Formula & System & Functional & Remark & Result \\
\hline
otherwise H-covered diamond(001)-2×1 & reaction H(g) + NH2* → NH* + H2(g) (abstraction by a radical) at a surface C atom, H on an adjacent C, 1.01 nm² surface cell & rev-vdW-DF2//r2SCAN+rVV10 & not checked against measurements & pre-reaction adsorption energy, negative when bound -0.13 eV; energy change on going from the separated reactants to the separated products -0.43 eV; reaction energy ΔE, separated reactants → adsorbed products (before desorption) -0.49 eV; desorption energy of the gaseous product 0.06 eV \\
AlN(10$\bar{1}$0) terminated by Al–OH and N–H groups (one per surface Al and N, respectively) & reaction O-H* + ZnEt2 → O-ZnEt* + C2H6 (first ligand exchange), cell area 0.93 nm² & RPBE//r2SCAN+rVV10 & not checked against measurements & reactant E$_{ad}$ (negative for exothermic adsorption) 0.57 eV; final-state energy with the by-product desorbed, referenced to the isolated reactants -0.82 eV; ΔE (separated reactants → adsorbed products, before desorption) -0.62 eV; desorption energy of the gas-phase product -0.20 eV \\
bare (0001) surface of α-quartz SiO$_2$, capped by siloxane (Si–O–Si) bridges & etch step (*O)2SiF2 + HCl(g) → (*O)SiClF2 + *OH (HCl breaking the Si-O back bond; once the site has reacted with 2 HF), cell area 1.44 nm² & HSE06-D3(BJ)//r2SCAN+rVV10 & not checked against measurements & initial-state adsorption energy E$_{ad}$ (negative for binding) -0.24 eV; E(product) − E(separated reactants) 0.23 eV; reaction energy from separated reactants to product at the most favorable site found -0.06 eV \\
bare m-HfO$_2$($\bar{1}$11) & reaction Sn(NMe2)4 → Sn(NMe2)3* + NMe2* (dissociative adsorption), 1.31 nm² supercell & rev-vdW-DF2//r2SCAN+rVV10 & not checked against measurements & pre-reaction adsorption energy, negative when bound -2.78 eV; energy of the product relative to the separated reactants -2.33 eV; reaction energy at the most stable site found, from separated reactants to product -3.09 eV \\